## 3C-SiC [F-43m], Au on Si's site, neutral, 3 unpaired electrons
r2SCAN + T-matrix results
remark: not checked against measurements; leaves out scattering by the defect's spin or reorientation
lowest frequency of resonant phonon scattering, identified from phase shifts, sharp or broad: 3.0 THz